We ran r²SCAN+rVV10 on amorphous Al21.7Si14.6Hf5.4O29.1N29.1 (remark: a learned potential made the glass) and found that its 300 K min. thermal conductivity (Cahill-Pohl) is 1.3 W/(m·K), its Cahill-Pohl minimum thermal conductivity at high temperature is 1.7 W/(m·K), its vL is 7.39 km s⁻¹ and its shear sound velocity is 4.08 km s⁻¹. We ran r²SCAN+rVV10 on amorphous C78H22 at 2.063 g/cm³ (remark: a learned potential made the glass) and found that its 300 K min. thermal conductivity (Cahill-Pohl) is 1.9 W/(m·K), its Cahill-Pohl minimum thermal conductivity at high temperature is 3.4 W/(m·K), its vL is 11.0 km s⁻¹ and its shear sound velocity is 6.40 km s⁻¹. When amorphous InSe (atomic ratio In:Se = 5:95) is calculated with r²SCAN+rVV10 (remark: a learned potential made the glass; its conductivities tend to be high), the 300 K min. thermal conductivity (Cahill-Pohl) is 0.23 W/(m·K), the Cahill-Pohl minimum thermal conductivity at high temperature is 0.23 W/(m·K), the vL is 1.98 km s⁻¹ and the shear sound velocity is 1.06 km s⁻¹. We ran r²SCAN+rVV10 on amorphous SnGeSe (atomic ratio Sn:Ge:Se = 5:19:76) (remark: a learned potential made the glass; its conductivities tend to be high) and found that its 300 K min. thermal conductivity (Cahill-Pohl) is 0.24 W/(m·K), its Cahill-Pohl minimum thermal conductivity at high temperature is 0.24 W/(m·K), its vL is 2.05 km s⁻¹ and its shear sound velocity is 1.10 km s⁻¹.